First-principles data

| compound | space group | system | theory | remark | top zone-centre optical mode [cm⁻¹] |
|---|---|---|---|---|---|
| dicalcium aluminate | Immm | - | MACE-MPA-0 (machine-learned potential) | without LO-TO splitting | 1045 |
| Mg1 Se6 Zn5 | R3 | - | MACE-MPA-0 (machine-learned potential) | without LO-TO splitting | 267 |
| C$_{10}$H$_{20}$MgO$_{12}$ | P-1 | - | rVV10 | without LO-TO splitting | 3432 |
| Fe2 Ni1 Pt2 Rh3 | Amm2 | - | PET-OMat-S (machine-learned potential) | without LO-TO splitting | 259 |
| Ga1 Ge2 Pt8 | Immm | - | PBEsol | without LO-TO splitting | 216 |
| Cs2Li4Ac2BiSb3 | Cm | - | PET-MAD-S 1.6 (machine-learned potential) | without LO-TO splitting | 338 |
| Be1 Cu2 Ge1 O4 | I-4 | - | SevenNet-0 (machine-learned potential) | without LO-TO splitting | 678 |
| Ti6CoPd | Pm-3 | - | HSE06 | without LO-TO splitting | 284 |
| F6 Mo1 Sr1 | Fm-3m | - | PET-OMat-S (machine-learned potential) | without LO-TO splitting | 606 |
| CsCl-type CuZr | - | - | LDA | without LO-TO splitting | 162 |
| Al5 Co4 Ru1 | Cmmm | - | MACE-MPA-0 (machine-learned potential) | without LO-TO splitting | 389 |
| Cu2 Mn1 Se4 Y1 | I-42m | - | MACE-MPA-0 (machine-learned potential) | without LO-TO splitting | 224 |
| B3 Re1 U1 | P6$_3$/mmc | under biaxial strain of +2.4% in the (0001) plane | SevenNet-l3i5 (machine-learned potential) | without LO-TO splitting | 809 |
| Cs1 S1 Sc1 Se1 | R3m | - | LDA | without LO-TO splitting | 307 |
| Al1 Ca1 Pt2 Sn1 | P4/nmm | - | PBEsol | without LO-TO splitting | 320 |
| C1 Fe4 Ga4 | I4/mmm | - | MACE-MPA-0 (machine-learned potential) | without LO-TO splitting | 835 |